First-principles data

Within r2SCAN with HSE06 band edges, a Sb-for-Sn substitution in SrSn(PO₄)₂ [C2/c] is found to have a ZPL energy for hole capture by the -1 charge state of 3.36 eV, a relaxation energy for hole capture in charge state -1 of 1.46 eV, a mean phonon energy of the q → q + 1 hole-capture transition with q = -1 of 69 meV, a ΔE_b (classical, nonradiative hole capture, q = -1) of 0.62 eV, a luminescence peak if a centre of charge -1 captures a hole radiatively of 1.90 eV and a PL band width W(300 K) for hole capture by the -1 state of 0.80 eV.
Within r2SCAN with HSE06 band edges, a C-for-P substitution in Mg₂SnSiP₄ [I4̄] is found to have a zero-phonon line for electron capture in charge state 0 of 1.85 eV, a d_FC (electron capture, initial charge state 0) of 0.14 eV, a mean phonon energy ħω for electron capture at q = 0 of 40 meV, a Huang–Rhys factor (lower bound) for electron capture in the 0 charge state of 3.4, a classical barrier for nonradiative electron capture in the 0 charge state of 5.39 eV and an E_em (radiative e⁻ capture, initial charge 0) of 1.71 eV.
Within r2SCAN with HSE06 band edges, N vacancy in Mg4P6N12S [I-43m] is found to have a zero-phonon line for electron capture in charge state +1 of 3.21 eV, a d_FC (electron capture, initial charge state +1) of 1.73 eV, a mean phonon energy ħω for electron capture at q = +1 of 61 meV, a Huang–Rhys factor (lower bound) for electron capture in the +1 charge state of 28.5, a classical barrier for nonradiative electron capture in the +1 charge state of 0.32 eV and an E_em (radiative e⁻ capture, initial charge +1) of 1.48 eV.
C on N's site in LiSi2N3 [Cmc21] (site 8b at 0.2 0.36 0.13) was studied in r2SCAN with HSE06 band edges, where its zero-phonon line for electron capture in charge state 0 equals 4.40 eV, its d_FC (electron capture, initial charge state 0) equals 0.81 eV, its mean phonon energy ħω for electron capture at q = 0 equals 90 meV, its Huang–Rhys factor (lower bound) for electron capture in the 0 charge state equals 9.0, its classical barrier for nonradiative electron capture in the 0 charge state equals 4.01 eV and its E_em (radiative e⁻ capture, initial charge 0) equals 3.60 eV.